DFT results

We ran rVV10 on TiFe4Ir (F-43m) (+2.4% uniaxial strain along [001], other dimensions held) and found that its net spin moment is 1.23 μB per atom.

When HgMn<sub>2</sub>Zn<sub>2</sub>STe<sub>4</sub> (P1) is calculated with LAK, the net spin moment is 1.00 μB per atom.